ZnMgSrTeO6 (space group P-3) by DFT (r2SCAN) => crystallographic density Dx 4.83 g/cm³, energy above the convex hull of competing phases 49 meV atom⁻¹, cohesive energy Ec 4.54 eV atom⁻¹
Mg4Pd5Sn4 (space group P-43m) by DFT-PBEsol => crystallographic density Dx 7.31 g/cm³, electronic DOS g(EF) 0.41 per eV per atom
perovskite iron(II) titanate by r²SCAN+U => crystallographic density Dx 4.97 g/cm³, energy above the convex hull of competing phases 63 meV atom⁻¹ [experiment: FeTiO3 (ilmenite, R-3): density = 4.7 g/cm³ (from specific gravity)]
GaBa2O2N (space group C2/c) by DFT (r2SCAN) => crystallographic density Dx 6.09 g/cm³, energy above the convex hull of competing phases 59 meV atom⁻¹, cohesive energy Ec 4.88 eV atom⁻¹
tricopper silicide (space group Pmmn) by DFT (r2SCAN) => crystallographic density Dx 7.80 g/cm³, energy above the convex hull of competing phases 12 meV atom⁻¹, electronic DOS g(EF) 0.24 per eV per atom
CsLaTe2 (cesium lanthanum telluride) (space group R-3m) by r²SCAN+rVV10 => crystallographic density Dx 5.10 g/cm³, energy above the convex hull of competing phases -110 meV atom⁻¹, cohesive energy Ec 4.26 eV atom⁻¹
Sn2PbPoTe2 (space group P3m1) by r²SCAN+rVV10 => crystallographic density Dx 7.53 g/cm³, energy above the convex hull of competing phases 7 meV atom⁻¹, cohesive energy Ec 3.21 eV atom⁻¹
Zn2AuAlTe4 (zinc gold aluminum telluride) (space group Pmn21) by r²SCAN+rVV10 => crystallographic density Dx 6.21 g/cm³, energy above the convex hull of competing phases 36 meV atom⁻¹, cohesive energy Ec 3.01 eV atom⁻¹
Zn2PI (space group Pna21) by r²SCAN+rVV10 => crystallographic density Dx 4.73 g/cm³, energy above the convex hull of competing phases -6 meV atom⁻¹, cohesive energy Ec 2.52 eV atom⁻¹
RaSc2O4 (radium scandium oxide) (space group Pnma) by DFT (r2SCAN) => crystallographic density Dx 6.48 g/cm³, energy above the convex hull of competing phases 101 meV atom⁻¹, cohesive energy Ec 6.42 eV atom⁻¹
GaHg2Te3I (space group P21) by r²SCAN+rVV10 => crystallographic density Dx 6.82 g/cm³, energy above the convex hull of competing phases 32 meV atom⁻¹, cohesive energy Ec 2.21 eV atom⁻¹
intermetallic MgPd4Au3 (space group I4/mmm) by DFT (r2SCAN) => crystallographic density Dx 13.49 g/cm³, energy above the convex hull of competing phases 11 meV atom⁻¹, cohesive energy Ec 3.87 eV atom⁻¹, electronic DOS g(EF) 0.38 per eV per atom
NaCl-type calcium telluride by DFT (r2SCAN) => crystallographic density Dx 4.29 g/cm³, energy above the convex hull of competing phases -1006 meV atom⁻¹, cohesive energy Ec 4.10 eV atom⁻¹ [experiment: density = 4.33 g/cm³ (B1), cohesive energy = 662 kJ/mol (heats of formation)]
intermetallic ScIr2Al (space group Fm-3m) by DFT-PBEsol => crystallographic density Dx 12.89 g/cm³, energy above the convex hull of competing phases -10 meV atom⁻¹, electronic DOS g(EF) 0.06 per eV per atom
Ta2AgKSi4O14 (space group P21) by DFT (r2SCAN) => crystallographic density Dx 4.92 g/cm³, energy above the convex hull of competing phases 17 meV atom⁻¹, cohesive energy Ec 6.37 eV atom⁻¹
VCrGaO4Cl (space group P-1) by r²SCAN+U => crystallographic density Dx 4.34 g/cm³, energy above the convex hull of competing phases 42 meV atom⁻¹